Simulation summary

[HSE] ScTlSe2 (P6_3/mmc), cell parameters taken from YTlSe2: calculated minimum direct energy gap = 2.112 eV
[GGA-PBEsol] In5Ga2Sb7 (R3m): elastic stiffness c33 = 85.54 GPa, elastic stiffness c44 = 19.92 GPa, Poisson's ratio (Hill) = 0.287, Vickers hardness predicted by an empirical model = 3.353 GPa, isotropic aggregate VP = 3.627 km/s, S-wave velocity of the polycrystalline material = 1.983 km/s
[r²SCAN+D4] Rb2MgH4 (I4/mmm): heat of formation = -0.36 eV atom⁻¹
[BLYP] PdSnS2 (R-3m): mean atomic volume = 20.9 A^3/atom
[GGA-PBEsol] NaSr2LaSe4 (P2/m): εs = 13.9
[MACE-MPA-0 (machine-learned potential)] AlAsO4 (I-4), cell parameters taken from AlPO4: G_Hill = 17.16 GPa, E_VRH = 41.44 GPa, elastic stiffness c11 = 58.75 GPa, elastic stiffness c12 = -9.95 GPa, elastic stiffness c13 = 18.84 GPa, elastic stiffness c33 = 42.56 GPa
[PBEsol+U] Zn2SnSeS3 (Cm): electron effective mass = 0.21 mₑ
[AM05] NiAs-type NbS: lowest optical phonon frequency at Γ (imaginary shown as negative) = 156.4 cm⁻¹
[GGA-PBEsol] Mg2CoSn (P6_3/mmc), -2% [11-20] uniaxial strain: density of states within about 0.2 eV of the Fermi energy = 0.549 states/eV per atom, strain energy per atom = 2.554 meV per atom, uniaxial stress (+ tensile, − compressive) = -2.328 GPa
[OFR2] TaMo5 (Cmmm), at 15 GPa: density of states within about 0.2 eV of the Fermi energy = 0.485 states/eV per atom
[r²SCAN] NiPtF6 (R-3), +1.5% biaxial strain in the (10-10) plane: lowest optical phonon frequency at Γ (imaginary shown as negative) = 148.1 cm⁻¹
[GGA-PBEsol] WRuIrRh (Pmmm) (remark: without LO-TO splitting): maximum zone-center phonon frequency (no LO-TO splitting) = 212 cm⁻¹